{"compound": "monoclinic TaO(AsO4)", "space_group": "P2_1/c, no. 14", "method": "DFT-r2SCAN", "static dielectric constant κ": 16.4}
{"compound": "Cs2I3Br", "space_group": "C2/m", "method": "r2SCAN+rVV10", "static dielectric constant κ": 8.2}
{"compound": "rhombohedral CsPt2Se3", "space_group": "R-3m, no. 166", "method": "r2SCAN+rVV10", "static dielectric constant κ": 10.2}
{"compound": "monoclinic TiOF2", "space_group": "Cc, no. 9", "method": "r2SCAN+rVV10", "static dielectric constant κ": 66.0}
{"compound": "otavite (CdCO3)", "space_group": "R-3c, no. 167", "method": "DFT-HSE06", "static dielectric constant κ": 9.5}
{"compound": "Ta2O3F4", "space_group": "Cmcm", "method": "DFT-HSE06", "static dielectric constant κ": 17.3}
{"compound": "monoclinic SrCaIBr3", "space_group": "P2_1, no. 4", "method": "DFT-r2SCAN", "static dielectric constant κ": 8.7}
{"compound": "K2SnS3", "space_group": "Cmc21", "method": "r2SCAN+rVV10", "static dielectric constant κ": 8.1}
{"compound": "orthorhombic RbCdScSe3", "space_group": "Cmcm, no. 63", "method": "r2SCAN+rVV10", "static dielectric constant κ": 18.7}
{"compound": "tetragonal Cs2AsCl5", "space_group": "I4mm, no. 107", "method": "r2SCAN+rVV10", "static dielectric constant κ": 6.6}
{"compound": "monoclinic TlNbOI4", "space_group": "C2, no. 5", "method": "r2SCAN+rVV10", "static dielectric constant κ": 17.7}
{"compound": "SiAsCl", "space_group": "Pmn21", "method": "r2SCAN+rVV10", "static dielectric constant κ": 6.8}
{"compound": "KNaSO4", "space_group": "P3", "method": "DFT-r2SCAN", "static dielectric constant κ": 6.7}
{"compound": "monoclinic RbBe2F5", "space_group": "C2, no. 5", "method": "DFT-r2SCAN", "static dielectric constant κ": 4.5}
{"compound": "BiSeI", "space_group": "Cmc21", "method": "r2SCAN+rVV10", "static dielectric constant κ": 26.3}
{"compound": "monoclinic Li3AlF6", "space_group": "C2, no. 5", "method": "DFT-r2SCAN", "static dielectric constant κ": 8.8}
{"compound": "hexagonal KGe3NbO9", "space_group": "P-6c2, no. 188", "method": "DFT-r2SCAN", "static dielectric constant κ": 10.5}
{"compound": "trigonal NaLi3I4", "space_group": "P3m1, no. 156", "method": "r2SCAN+rVV10", "static dielectric constant κ": 5.2}
{"compound": "rhombohedral Ba3Pb6As4S15", "space_group": "R3m, no. 160", "method": "r2SCAN+rVV10", "static dielectric constant κ": 26.5}
{"compound": "orthorhombic ZnMoTeO6", "space_group": "P2_12_12, no. 18", "method": "r2SCAN+D4", "static dielectric constant κ": 15.8}
{"compound": "orthorhombic NaCe2N3", "space_group": "Immm, no. 71", "method": "DFT-r2SCAN", "static dielectric constant κ": 64.7}
{"compound": "rhombohedral K2Ca(CO3)2", "space_group": "R-3m, no. 166", "method": "DFT-r2SCAN", "static dielectric constant κ": 6.5}
{"compound": "cubic ZnSc2O4", "space_group": "Fd-3m, no. 227", "method": "DFT-r2SCAN", "static dielectric constant κ": 15.5}
{"compound": "Sr2SiS4", "space_group": "P21", "method": "DFT-r2SCAN", "static dielectric constant κ": 13.9}